pristine p(2×2)-reconstructed Si(100) with buckled dimers, C atom (in C9H17HfN2; bonded to 3 H and N; one of 4 alike) of the adsorbed product of the step HfCp(NMe2)3 → Hf(C5H5)(NMe2)2* + NMe2*, coverage = 0.85/nm2 by HSE06 ΔSCF on r²SCAN+rVV10 geometries (remark: not checked against measurements; the product may have lower forms) -> C 1s core-level shift relative to C bonded to 3 H and one N in gas-phase CpHf(NMe2)3 -0.02 eV
Nb₇As₄ (space group No. 12), r2SCAN-relaxed structure, b < c < a by HSE06 + Boltzmann transport with a constant mean free path (remark: the same calculation in r2SCAN missed its lab check) -> apparent Hall density at T = 295 K based on the magnitude of the average RH 9.79 ×10²² cm⁻³, Hall mobility at 295 K divided by the mean free path in nm 0.281 cm² V⁻¹ s⁻¹
amorphous In-Ga-Zn oxide (In:Ga:Zn = 1:2:1), O atom (bonded to 1 In, 1 Ga and 1 Zn; to 2 In, 1 Ga and 1 Zn without the defect; 2.78 Å from the defect) at an O vacancy (charge +2; the missing O was bonded to 1 In, 1 Ga and 1 Zn; nearest metals Zn at 2.1 Å, Ga at 2.7 Å, In at 2.9 Å, Zn at 3.4 Å and Ga at 3.5 Å) by LAK on r²SCAN geometries (remark: such values missed their lab check; a learned potential made the glass; includes a lasting rearrangement of the glass) -> nuclear quadrupole coupling constant C_Q of ¹⁷O -2.61 MHz
the Σ9 (221)[1-10] symmetric tilt grain boundary in rock-salt ZrN by r²SCAN + Landauer transport (remark: this method missed its lab check on pure metals' clean boundaries; may not be converged) -> specific resistance (resistance × area) 1.75 fΩ m², average reflection probability R 66.9 %, Landauer conductance per unit area 0.3816 ×10¹⁵ S/m²
Hf₀.₅Zr₀.₅O₂ with the monoclinic P21/c crystal structure, polar-phase (101) in-plane lattice, ε∥ = -1%, this phase in its lowest-energy epitaxial orientation, single quasirandom Hf₁₆Zr₁₆O₆₄ supercell by GGA-PBEsol (remark: not checked against measurements; the monoclinic phase is strongly distorted) -> average low-frequency dielectric constant at constant strain 37.7, static permittivity normal to the film (at fixed strain, with its long axis at about 45° to the film's normal, its twofold axis in the film's plane and the normal within its acute angle) 29.0, mean high-frequency relative permittivity 5.11, lowest principal clamped static permittivity ε^S 17.4, intermediate principal static dielectric constant at constant strain 27.7, highest principal component of the static clamped-strain permittivity 68.0
the gas-phase dissociation TiCl(NMe2)2 → Ti(NMe2)2 + Cl by B2GP-PLYP-D3(BJ)//ωB97X-D3(BJ) (remark: not checked against measurements) -> bond dissociation energy at 0 K 5.17 eV
gas-phase ion-pair formation e⁻ + BMe2(NMe2) → BMe2⁺ + NMe2⁻ + e⁻ by ωB97M-V//ωB97X-D3(BJ) (remark: not checked against measurements) -> thermochemical threshold at 0 K 10.71 eV
elementary step Mo(N(CH₃)₂)4* → Mo(CH₃NCH₂)(N(CH₃)₂)3* + H* on the B-covered Mo(110) surface (24.0 B atoms nm⁻²), lateral cell area: 1.75 nm² by harmonic transition-state theory on rev-vdW-DF2 (remark: this method missed its lab check on clean surfaces' barriers; the search may have missed a lower arrangement of the layer) -> log10 of the rate constant of the forward reaction in s⁻¹ at 200 °C 5.3, log10 of the rate constant of the forward reaction in s⁻¹ at 300 °C 6.7, log10 of the rate constant of the forward reaction in s⁻¹ at 400 °C 7.7, base-10 logarithm of the per-site reverse rate constant in s⁻¹ at 300 °C and unit coverages -2.6, log10 of the reactive uptake coefficient per gas-surface collision at T = 300 °C 0.0
ordinary-density a-SiO₂ constructed with a bond-switching algorithm, reaction Si-O + H2O → Si-OH + H-O of one molecule with one Si-O bond, at one 1.64 Å bond picked for a low product, with the attacked Si bonded to 4 O, and the leaving O to 2 Si at an angle of 143° to the bond, with the molecule beside it, before it reacts by r²SCAN+rVV10 (remark: the glass is a bond-switching model) -> net charge on the attacked Si by Bader partitioning 3.26 e, net Bader charge on the departing O -1.64 e, Bader charge of the oxygen from the molecule -1.24 e, net atomic charge of the transferred H from Bader analysis 0.62 e
4H-SiC (space group P63mc), interstitial Ta, 4H polytype, charge 0, spin 1/2, about C3v symmetry, nucleus: Si with 4 C at 1.87 to 1.89 Å, 3.68 Å from the atom with the most spin, mean of 3 alike by PBEsol on HSE06 geometries (remark: the isotropic part lacks core polarization) -> A_iso(²⁹Si) -8.18 MHz, ²⁹Si anisotropic HFCC A_aniso (A∥ = A_iso + 2A_aniso) -0.92 MHz
elementary step Cp2ScCl_ads + Al(CH₃)₂_ads → Cp2Sc_ads + Al(CH₃)₂Cl_ads on the Al/Sc-terminated (111) facet of Al₃Sc by optB88-vdW//rev-vdW-DF2 (remark: this method puts whole depositions too far uphill) -> reaction energy E_rxn, non-interacting separate adsorbates 0.22 eV
atomic H adsorbed on bare amorphous InGaZnO4, coverage 0.86 per nm² by r²SCAN+rVV10 (remark: a self-trapped state could be lower; the gap nearly closes, so it's sensitive to the cell and method; one small patch, and a learned potential made the glass) -> E_ads,nl (nonlocal dispersion part of the adsorption energy) -0.08 eV, zero-point vibrational energy difference upon adsorption 0.32 eV, highest harmonic wavenumber of the adsorbate 3323 cm⁻¹
a-Si₃N₄ surface bearing 4.3 NH₂ groups and 4.3 NH groups per nm², reaction N-H* + HfCl4 → N-HfCl3* + HCl at a full inhibitor layer of butyltrihydroxysilane (bound by Si(nBu)(OH)3 + NH2* → SiC4H11O3* + NH3; 3.4 per nm²), less one molecule per cell,, slab cell with a surface area of 1.16 nm² by ωB97M-V//r²SCAN+rVV10 (remark: not checked against measurements; its edge-sharing tetrahedra may be unusually reactive; one patch of a glass that a learned potential made; the reference layer relaxed to a lower form; the separated products may be too high; the slab has a lower form) -> energy of the separated products relative to the separated reactants 0.43 eV
reaction 2 NH2* → NH3* + NH* on N/Ti-terminated TiN(100) by harmonic transition-state theory on rev-vdW-DF2 (remark: this method missed its lab check on barriers) -> log10 of the forward rate constant in site⁻¹ s⁻¹ at 200 °C and unit coverages 8.0, log10 of the forward rate constant in site⁻¹ s⁻¹ at 300 °C and unit coverages 8.9, log10 of the forward rate constant in site⁻¹ s⁻¹ at 400 °C and unit coverages 9.6
gaseous Hf(SiH3)Cl2, name: dichloro(silyl)hafnium by ωB97M-V//ωB97X-D3(BJ) (remark: not checked against measurements) -> IP_ad 7.32 eV
baddeleyite-type HfO₂, Sr_Hf–C_O pair, charge +2, at a 3-fold site of O, C1 symmetry, local vibrational mode: the 3rd highest of 3, mostly of atoms other than the defect's C by RPBE at r²SCAN's lattice (remark: its lab check passed, but had no case like this; may lie within the host's longitudinal optical band) -> ω_harm 833 cm⁻¹